Computed values

AgMgAlTe$_3$ in C222$_1$ was studied in r²SCAN+rVV10, where its E$_{form}$ equals -0.60 eV/atom.
Within DFT-r2SCAN, the (331) surface of Gd2Ti2O7 in Fd-3m is found to have a specific surface energy of 1.17 J/m².
Within DFT-r2SCAN, Zr$_2$TiGe$_6$ in Cmcm is found to have an E$_{form}$ of -0.54 eV/atom.
Within DFT-HSE06, SbSe$_2$ in C2/m is found to have a computed VBM–CBM gap of 1.22 eV.
RaCu2GeSe2S2 in P3121 was studied in DFT-r2SCAN, where its volume per atom equals 24.0 A^3/atom.
Within DFT-r2SCAN, MnAlSi in P4/nmm is found to have a volume per atom of 13.9 A^3/atom.
The (10-1) surface of Ca2MgTeO6 in P21/c was studied in DFT-r2SCAN, where its valence band maximum below the vacuum level equals 6.41 eV.
Within DFT-r2SCAN, NaMg$_2$AlB$_4$ in P6$_3$/mmc is found to have an E$_{form}$ of -0.06 eV/atom.
Within DFT-r2SCAN, Pd$_5$Pb$_2$Ge in Pbam is found to have a modulus of rigidity (G) of 19 GPa and an elastic modulus (E) of 53 GPa.
Within DFT-r2SCAN, a NiCoN(100) slab in P4/mmm is found to have a WF of 4.99 eV.
Within r²SCAN+rVV10, Ge$_7$Se$_3$ in Amm2 is found to have a net spin moment of 0.00 μ_B/atom.
Within DFT-r2SCAN, a dilute Mn solute in Nb15MnC16 in Im-3m is found to have a solution energy E$_{sol}$ of the solute of 0.77 eV, a dopant ΔH$_{sol}$ at saturation of 0.89 eV, an impurity relaxation volume Ω$_{rel}$ of -1.6 Å³ and a solute-vacancy binding energy of 0.31 eV.
Within DFT-r2SCAN, BiAs$_3$O$_6$ in P-1 is found to have a calculated density of 5.44 g/cm3, an E$_{compound}$ − E$_{competing}$ phases of 9 meV per atom and a cohesion energy of 4.09 eV/atom.
SrLaAlVO$_6$ in I-4 was studied in DFT-HSE06, where its computed minimum direct band gap equals 2.55 eV, its calculated density equals 5.99 g/cm3 and its E$_{compound}$ − E$_{competing}$ phases equals 34 meV per atom.
SrPb$_2$Cd$_2$S$_3$F$_4$ in C2 was studied in DFT-r2SCAN, where its calculated density equals 5.95 g/cm3, its E$_{compound}$ − E$_{competing}$ phases equals 31 meV per atom and its cohesion energy equals 3.88 eV/atom.
Within DFT-HSE06, Na$_2$Si$_2$O$_5$ (sodium disilicate) in I4/m is found to have a computed VBM–CBM gap of 5.79 eV.
Within RPBE, a Mn$_4$Ni$_7$Ge$_6$(111) slab in Im-3m (slab: large) is found to have a DFT-RPBE adsorption energy E$_{ads}$ of H of -0.38 eV, an adsorption energy of CH$_3$ calculated with the RPBE functional of 1.01 eV and a relative adsorption energy E$_{ad}$(H) − E$_{ad}$(CH$_3$) at the RPBE level of -1.38 eV.
Within BEEF-vdW, on RPBE's structures, a Cu2Sb-type manganese aluminum germanide(001) slab (slab: large) is found to have a BEEF-vdW hydrogen adsorption energy E$_{ads}$ of -0.37 eV, a BEEF-vdW sulfur adsorption energy E$_{ads}$ of -1.06 eV and an E$_{ads}$(H) − E$_{ads}$(S) (BEEF-vdW) of 0.69 eV.
Mn$_2$TiO$_5$ in Cmcm was studied in r²SCAN+U, where its calculated density equals 4.25 g/cm3 and its E$_{compound}$ − E$_{competing}$ phases equals 60 meV per atom.
Within DFT-HSE06, In$_8$Ga$_{16}$AsN$_{23}$ in Pm is found to have an E$_{form}$ of -0.29 eV/atom.
PbTeI$_6$ in P-31c was studied in DFT-r2SCAN, where its E$_{form}$ equals -0.37 eV/atom.
Within r²SCAN+rVV10, NbMo$_2$O$_8$ in P2$_1$/m is found to have a volume per atom of 13.0 A^3/atom.
Within DFT-r2SCAN, the (02-27) surface of AgCr2Se4 in R-3m is found to have a specific surface energy of 0.41 J/m².
a NaBaHfSbO$_6$(110) slab in P4/nmm was studied in DFT-r2SCAN, where its specific surface energy equals 1.30 J/m².